Calculated properties

According to rev-vdW-DF2, monoclinic Sn2PtSe6 [C2/m, monoclinic] (biaxially strained by +1% in the (001) plane) has an electronic density of states near the Fermi level (within about 0.2 eV) of 0.035 states/eV per atom, an energy relative to the unstrained structure of 0.992 meV/atom and an average of the two in-plane principal stresses (tension taken as positive) of 0.668 GPa. At the PBEsol level, tetragonal SmLuSi [I4/mmm, tetragonal] (lattice fixed to that of SmScSi) shows an electronic density of states near the Fermi level (within about 0.2 eV) of 3.976 states/eV per atom, a near-EF spin polarization of 92.67 % and a largest on-site spin moment of 5.467 Bohr magnetons. According to HSE06, hexagonal Zr4CrAlN2 [P-6m2, hexagonal] (remark: doubtful) has an electronic density of states near the Fermi level (within about 0.2 eV) of 0.487 states/eV per atom. According to r2SCAN+rVV10, tetragonal FeCo4Sn5 [P4/mmm, tetragonal] has an electronic density of states near the Fermi level (within about 0.2 eV) of 0.354 states/eV per atom, a near-EF spin polarization of -24.33 % and a largest on-site spin moment of 1.569 Bohr magnetons. At the PBEsol level, trigonal Ni3Sn4 [P-3m1, trigonal] (lattice fixed to that of Ge3Sn4) (remark: doubtful: the average over energy may be far from the value at the Fermi level itself, and can even change the other way) shows an electronic density of states near the Fermi level (within about 0.2 eV) of 0.602 states/eV per atom. According to WC, rhombohedral PdPt2Sb2 [R-3m, rhombohedral] (+2% uniaxial deformation along [11-20]) has an electronic density of states near the Fermi level (within about 0.2 eV) of 0.375 states/eV per atom. According to PBEsol, tetragonal Y4Ir3Au [P4/mmm, tetragonal] (3 GPa) (remark: doubtful) has an electronic density of states near the Fermi level (within about 0.2 eV) of 0.426 states/eV per atom. At the PBEsol+SOC level, tetragonal Mo2Ag2CoAl3 [P4mm, tetragonal] shows an electronic density of states near the Fermi level (within about 0.2 eV) of 0.689 states/eV per atom, a largest on-site spin moment of 1.456 Bohr magnetons and a largest absolute orbital contribution to an atom's magnetic moment of 0.082 Bohr magnetons. At the HSEsol+SOC level, Nb2VNi [Ama2] (+1.6% uniaxial strain along [010], other dimensions held) shows an electronic density of states near the Fermi level (within about 0.2 eV) of 0.705 states/eV per atom. According to HSE06, tetragonal SrNbPS2 [P4/mmm, tetragonal] has an electronic density of states near the Fermi level (within about 0.2 eV) of 0.219 states/eV per atom. According to PBEsol+D3(BJ), orthorhombic Ca2In [Cmcm, orthorhombic] (1.5 GPa) (remark: doubtful) has an electronic density of states near the Fermi level (within about 0.2 eV) of 0.738 states/eV per atom. At the mBEEF level, monoclinic AgInSn [C2/m, monoclinic] (under uniaxial strain of +2% in the [001] direction, other dimensions fixed) shows an electronic density of states near the Fermi level (within about 0.2 eV) of 0.454 states/eV per atom. At the PBEsol level, orthorhombic Ge7C [Pmm2, orthorhombic] (biaxially strained by +2% in the (010) plane) shows an electronic density of states near the Fermi level (within about 0.2 eV) of 0.086 states/eV per atom, an energy relative to the unstrained structure of 8.221 meV/atom and an average of the two in-plane principal stresses (tension taken as positive) of 3.339 GPa. According to r2SCAN, L12 FePd3 (5 GPa) has an electronic density of states near the Fermi level (within about 0.2 eV) of 0.537 states/eV per atom, a near-EF spin polarization of -49.65 % and a largest on-site spin moment of 3.554 Bohr magnetons. Experimentally, FePd3 (Pm-3m) at ambient pressure has an ordered moment of 3 μB (for Fe, atomically ordered, neutron diffraction). At the r2SCAN+D4 level, orthorhombic In2GaP3 [Immm, orthorhombic] shows an electronic density of states near the Fermi level (within about 0.2 eV) of 0.514 states/eV per atom. According to LDA, tetragonal InGe2 [I4/mmm, tetragonal] has an electronic density of states near the Fermi level (within about 0.2 eV) of 0.436 states/eV per atom and a mean magnitude of the group velocity on the Fermi surface of 11.76 10⁵ m/s. According to PBEsol, tetragonal TaCo2Al3 [P4/mmm, tetragonal] has an electronic density of states near the Fermi level (within about 0.2 eV) of 0.509 states/eV per atom. According to PBEsol, InGa2 [I4/mmm] (+2% biaxial strain in the (001) plane) has an electronic density of states near the Fermi level (within about 0.2 eV) of 0.416 states/eV per atom and a mean magnitude of the group velocity on the Fermi surface of 13.55 10⁵ m/s. At the LDA level, orthorhombic PdSn4 [Ccce, orthorhombic] (ε_biax = +3% in the (001) plane, all other strains zero) (remark: doubtful) shows an electronic density of states near the Fermi level (within about 0.2 eV) of 0.448 states/eV per atom. At the r2SCAN level, rhombohedral indium antimonide [R3m, rhombohedral] (lattice fixed to that of BiSb) shows an electronic density of states near the Fermi level (within about 0.2 eV) of 0.726 states/eV per atom and a mean magnitude of the group velocity on the Fermi surface of 8.340 10⁵ m/s. According to PBEsol, tetragonal Au4Ni [I4/mmm, tetragonal] has an electronic density of states near the Fermi level (within about 0.2 eV) of 0.493 states/eV per atom. At the optB86b-vdW level, TlFeSe2 [C2/m] (-3% uniaxial strain along [010], other dimensions held) (remark: not the ground state; doubtful) shows an electronic density of states near the Fermi level (within about 0.2 eV) of 0.681 states/eV per atom. At the LDA level, tetragonal MnFeSe2 [P-4m2, tetragonal] shows an electronic density of states near the Fermi level (within about 0.2 eV) of 0.867 states/eV per atom, a mean magnitude of the group velocity on the Fermi surface of 2.157 10⁵ m/s, a near-EF spin polarization of -30.36 % and a largest on-site spin moment of 1.190 Bohr magnetons. At the PBEsol level, Rh5Pt4 [I4/mmm] shows an electronic density of states near the Fermi level (within about 0.2 eV) of 1.706 states/eV per atom. At the WC level, tetragonal CrPt5 [P4/mmm, tetragonal] (biaxially strained by -0.5% in the (001) plane) shows an electronic density of states near the Fermi level (within about 0.2 eV) of 1.200 states/eV per atom, a near-EF spin polarization of 3.90 % and a largest on-site spin moment of 0.381 Bohr magnetons. At the r2SCAN level, hexagonal BaCo2Ge [P6_3/mmc, hexagonal] (1.5 GPa) shows an electronic density of states near the Fermi level (within about 0.2 eV) of 0.321 states/eV per atom, a near-EF spin polarization of -17.77 % and a largest on-site spin moment of 1.755 Bohr magnetons. At the PBEsol level, SrAuBi [P-6m2] shows an electronic density of states near the Fermi level (within about 0.2 eV) of 0.315 states/eV per atom and a mean magnitude of the group velocity on the Fermi surface of 3.991 10⁵ m/s. At the r2SCAN level, tetragonal LaLi2Au3 [P4/mmm, tetragonal] (remark: doubtful: the cell isn't fully relaxed) shows an electronic density of states near the Fermi level (within about 0.2 eV) of 0.538 states/eV per atom. According to HISS, monoclinic WMo2Te6 [C2/m, monoclinic] (ε_biax = +2.4% in the (001) plane, all other strains zero) (remark: doubtful: the average over energy may be far from the value at the Fermi level itself, and can even change the other way) has an electronic density of states near the Fermi level (within about 0.2 eV) of 0.476 states/eV per atom. At the r2SCAN level, monoclinic Hf4Co3Au [Pm, monoclinic] (lattice fixed to that of Hf4Pt3Au) shows an electronic density of states near the Fermi level (within about 0.2 eV) of 0.802 states/eV per atom. At the HSE06 level, monoclinic Pd5Ni [C2/m, monoclinic] (remark: doubtful: the cell isn't fully relaxed) shows an electronic density of states near the Fermi level (within about 0.2 eV) of 0.509 states/eV per atom, a near-EF spin polarization of -56.79 % and a largest on-site spin moment of 1.569 Bohr magnetons. At the PBEsol level, RuIr8 [I4/mmm] (+3% uniaxial strain along [100], other dimensions held) shows an electronic density of states near the Fermi level (within about 0.2 eV) of 0.892 states/eV per atom, an energy relative to the unstrained structure of 26.01 meV/atom and a σ (uniaxial, tension positive) of 18.92 GPa.